{"formula": "substrate-free ZrO2 film 6 cation layers thick, cut parallel to the (001) plane of the tetragonal P42/nmc crystal", "case": "Miller indices referred to a 3.6 × 3.6 × 5.2 Å cell, 1 NH3 adsorbed per 26 Å² surface cell on each side", "xc": "r²SCAN+rVV10", "remark": "not checked against measurements; the film left that phase as it relaxed, and what it became depends on the search; sensitive to the arrangement of H", "average bond length d of NH2 with 2 cation neighbors on the lower-vacuum-level side [Å]": 2.26, "avg. Bader charge of 2-fold cation-coordinated NH2 on the slab face with lower E_vac [e]": -0.57, "average M–O_2c bond length at the lower-vacuum-level surface [Å]": 2.02, "mean Bader charge on O atoms coordinated by 2 cations on the lower-vacuum-level face [e]": -1.28, "average M–O_3c bond length at the lower-vacuum-level surface [Å]": 2.15, "mean Bader charge on O atoms coordinated by 3 cations on the lower-vacuum-level face [e]": -1.35}
{"formula": "substrate-free Hf0.5Zr0.5O2 film with a thickness of 5 cation layers, cut parallel to the (111) plane of the polar Pca21 crystal", "case": "spontaneous polarization along c, Hf/Zr/Hf/Zr plane sequence, 1 NH2⁻/45 Å² added to the + face, 1 H⁺/45 Å² to the − face", "xc": "r²SCAN+rVV10", "remark": "not checked against measurements", "average bond length of NH2 coordinated to 2 cations on the positively polarized surface [Å]": 2.32, "mean net charge from Bader analysis of NH2 with 2 cation neighbours on the polarisation's positive face [e]": -0.61, "mean M–(μ_2-O) bond distance on the face with positive bound charge [Å]": 2.02, "average Bader charge of O_2c on the P+ surface [e]": -1.27, "mean M–(μ_3-O) bond distance on the face with positive bound charge [Å]": 2.18, "average Bader charge of O_3c on the P+ surface [e]": -1.33}
{"formula": "substrate-free HfO2 film with a thickness of 8 cation layers, cut parallel to the (101) plane of the polar Pca21 crystal", "case": "c-axis polarization, per 36 Å² cell: 1 extra NH2⁻ on the positive side, 1 extra H⁺ on the negative side", "xc": "r²SCAN+rVV10", "remark": "not checked against measurements", "average bond length of NH2 coordinated to 2 cations on the positively polarized surface [Å]": 2.31, "mean net charge from Bader analysis of NH2 with 2 cation neighbours on the polarisation's positive face [e]": -0.62, "mean M–(μ_2-O) bond distance on the face with positive bound charge [Å]": 2.03, "average Bader charge of O_2c on the P+ surface [e]": -1.30, "mean M–(μ_3-O) bond distance on the face with positive bound charge [Å]": 2.12, "average Bader charge of O_3c on the P+ surface [e]": -1.33}